* HfZrZnIn (space group P4mm), lattice fixed to that of HfTiZnIn: LDA electronic DOS in a window of about ±0.2 eV centered on the Fermi energy 0.683 states/eV per atom, Fermi velocity averaged over the Fermi surface 3.556 10⁵ m/s
* BaCuSn (space group P-6m2): MS2 electronic DOS in a window of about ±0.2 eV centered on the Fermi energy 0.759 states/eV per atom, Fermi velocity averaged over the Fermi surface 4.058 10⁵ m/s
* HgSn2Se2Te (space group P3m1): BEEF-vdW electronic DOS in a window of about ±0.2 eV centered on the Fermi energy 0.303 states/eV per atom
* Ba2Mn3As2O2 (space group I-4m2): SOGGA electronic DOS in a window of about ±0.2 eV centered on the Fermi energy 0.423 states/eV per atom, spin polarization around the Fermi energy -39.77 %, highest spin magnetic moment among all atomic sites 3.859 Bohr magnetons
* TiRuNiAl (space group F-43m): HSE06 (remark: doubtful: the average over energy may be far from the value at the Fermi level itself, and can even change the other way) electronic DOS in a window of about ±0.2 eV centered on the Fermi energy 0.587 states/eV per atom
* PdRh2Zn (space group I-4m2): PBEsol electronic DOS in a window of about ±0.2 eV centered on the Fermi energy 1.038 states/eV per atom, Fermi velocity averaged over the Fermi surface 2.285 10⁵ m/s, GH 87.38 GPa, Young's modulus (Voigt–Reuss–Hill average) 231.9 GPa, elastic stiffness coefficient c11 296.7 GPa, elastic stiffness coefficient c12 194.0 GPa
* MgMnCo4Au2N2 (space group I4/mmm): HSE06 electronic DOS in a window of about ±0.2 eV centered on the Fermi energy 0.256 states/eV per atom, spin polarization around the Fermi energy -13.44 %, highest spin magnetic moment among all atomic sites 3.452 Bohr magnetons
* HfCo3B (space group Pm-3m): rSCAN (remark: doubtful: the average over energy may be far from the value at the Fermi level itself, and can even change the other way) electronic DOS in a window of about ±0.2 eV centered on the Fermi energy 0.335 states/eV per atom
* HfMoS3Te (space group P3m1): vdW-DF2 electronic DOS in a window of about ±0.2 eV centered on the Fermi energy 0.298 states/eV per atom
* Fe3Rh (space group Pm-3m): LDA+SOC (remark: not the ground state) electronic DOS in a window of about ±0.2 eV centered on the Fermi energy 1.755 states/eV per atom, highest spin magnetic moment among all atomic sites 2.360 Bohr magnetons, magnitude of the largest atomic orbital magnetic moment 0.096 Bohr magnetons
* Mg2NbPd3 (space group P4/mmm), (100) in-plane biaxial strain of +2%: HSE06 electronic DOS in a window of about ±0.2 eV centered on the Fermi energy 0.364 states/eV per atom, ⟨σ∥⟩ (tension positive) 3.933 GPa
* Pt3Ni2In (space group P4/mmm): LDA (remark: doubtful: the cells may be in different spin or electronic states, so their differences needn't come from the stated change) electronic DOS in a window of about ±0.2 eV centered on the Fermi energy 1.226 states/eV per atom